Calculated properties

amorphous ternary oxide containing indium and zinc in a mole ratio of 1 to 2, O atom (bonded to 1 In and 3 Zn; 2.93 Å from the defect) (the higher in shift of 2 such) at an O vacancy holding one H (charge -1; as H on metal; the missing O was bonded to 1 In and 3 Zn; nearest metals In at 1.9 Å, Zn at 1.9 Å, Zn at 2.3 Å, Zn at 2.4 Å and Zn at 3.6 Å) / r²SCAN (remark: not checked against measurements; a learned potential made the glass; it may ionize in a larger cell; metals trap two of the electrons, and in HSE06 such forms are almost never as stable as charge +1; without the cell's charged background, about 0.2 eV higher per unit of positive charge; with the core hole its sign may differ) / initial-state O 1s binding-energy shift (relative to its element's mean in the defect-free film) 0.21 eV / initial-state O 1s binding-energy shift (relative to the same atom without the defect) 0.16 eV
amorphous ternary oxide containing gallium and zinc in a mole ratio of 1 to 5, O atom (bonded to 1 Ga and 2 Zn; 3.85 Å from the defect) at interstitial H (charge +1; as a hydroxyl; nearest metals Ga at 2.3 Å, Zn at 2.6 Å, Ga at 2.7 Å, Zn at 2.9 Å and Zn at 3.1 Å) / r²SCAN (remark: not checked against measurements; a learned potential made the glass; without the cell's charged background, about 0.2 eV higher per unit of positive charge; with the core hole its sign may differ) / initial-state O 1s binding-energy shift (relative to its element's mean in the defect-free film) 0.26 eV / initial-state O 1s binding-energy shift (relative to the same atom without the defect) 0.65 eV
amorphous InGaZnO4 (cooled at 270 K/ps), O atom (bonded to 2 In and 1 Ga; 3.87 Å from the defect) at an O vacancy holding one H (charge -1; as H on metal; the missing O was bonded to 2 In, 1 Ga and 1 Zn; nearest metals In at 1.9 Å, Ga at 1.9 Å, Zn at 2.0 Å, In at 2.7 Å and Ga at 3.6 Å) / r²SCAN (remark: not checked against measurements; a learned potential made the glass; it may ionize in a larger cell; metals trap two of the electrons, and in HSE06 such forms are almost never as stable as charge +1; without the cell's charged background, about 0.2 eV higher per unit of positive charge; with the core hole its sign may differ) / initial-state O 1s binding-energy shift (relative to its element's mean in the defect-free film) -0.47 eV / initial-state O 1s binding-energy shift (relative to the same atom without the defect) -0.10 eV
a-In–Ga–Zn–O with cation ratio In:Ga:Zn = 3:1:1, O atom (bonded to 2 In and 1 Ga; 2.62 Å from the defect) at interstitial H (charge -1; as H on metal; nearest metals In at 1.8 Å, In at 2.2 Å, Ga at 2.6 Å, In at 2.8 Å and In at 3.4 Å) / r²SCAN (remark: not checked against measurements; a learned potential made the glass; usually not the lowest form at this charge; includes a lasting rearrangement of the glass; without the cell's charged background, about 0.2 eV higher per unit of positive charge; with the core hole its sign may differ) / initial-state O 1s binding-energy shift (relative to its element's mean in the defect-free film) -0.29 eV / initial-state O 1s binding-energy shift (relative to the same atom without the defect) -0.14 eV
a-In–Ga–Zn–O with cation ratio In:Ga:Zn = 5:1:6, O atom (bonded to 2 In and 1 Zn; 3.29 Å from the defect) at an O vacancy holding one H (charge +1; as H on metal; the missing O was bonded to 1 In, 1 Ga and 2 Zn; nearest metals Ga at 1.8 Å, Zn at 2.0 Å, In at 2.1 Å, Zn at 2.7 Å and Zn at 3.0 Å) / r²SCAN (remark: not checked against measurements; a learned potential made the glass; without the cell's charged background, about 0.2 eV higher per unit of positive charge; with the core hole its sign may differ) / initial-state O 1s binding-energy shift (relative to its element's mean in the defect-free film) -0.19 eV / initial-state O 1s binding-energy shift (relative to the same atom without the defect) -0.03 eV
a-In–Ga–Zn–O with cation ratio In:Ga:Zn = 1:3:2, O atom (neighbours Ga at 1.80 Å (which has 4 O), In at 2.05 Å (5 O), Zn at 2.18 Å (5 O); 2.7 Å from the defect) at interstitial H (charge -1; as H on metal; nearest metals Zn at 1.6 Å, Ga at 1.8 Å, Zn at 2.8 Å, Zn at 2.9 Å and Ga at 2.9 Å) / r²SCAN (remark: not checked against measurements; a learned potential made the glass; usually not the lowest form at this charge; without the cell's charged background, about 0.2 eV higher per unit of positive charge; with the core hole its sign may differ) / initial-state O 1s binding-energy shift (relative to its element's mean in the defect-free film) -0.68 eV / initial-state O 1s binding-energy shift (relative to the same atom without the defect) -0.81 eV
amorphous form of Ga2O3, O atom (bonded to 3 Ga; 2.16 Å from the defect) at an O vacancy holding one H (charge +1; as H on metal; the missing O was bonded to 3 Ga; nearest metals Ga at 1.8 Å, Ga at 2.0 Å, Ga at 2.3 Å, Ga at 3.1 Å and Ga at 3.2 Å) / r²SCAN (remark: not checked against measurements; a learned potential made the glass; without the cell's charged background, about 0.2 eV higher per unit of positive charge; with the core hole its sign may differ) / initial-state O 1s binding-energy shift (relative to its element's mean in the defect-free film) 0.23 eV / initial-state O 1s binding-energy shift (relative to the same atom without the defect) -0.06 eV
a-In–Ga–Zn–O with cation ratio In:Ga:Zn = 1:1:4, O atom (bonded to 1 Ga and 3 Zn; 2.79 Å from the defect) at an O vacancy holding one H (charge -1; as H on metal; the missing O was bonded to 1 In and 3 Zn; nearest metals Ga at 1.5 Å, In at 1.8 Å, Zn at 2.5 Å, Zn at 2.6 Å and Zn at 3.3 Å) / r²SCAN (remark: not checked against measurements; a learned potential made the glass; metals trap two of the electrons, and in HSE06 such forms are almost never as stable as charge +1; without the cell's charged background, about 0.2 eV higher per unit of positive charge; with the core hole its sign may differ) / initial-state O 1s binding-energy shift (relative to its element's mean in the defect-free film) -0.20 eV / initial-state O 1s binding-energy shift (relative to the same atom without the defect) 0.18 eV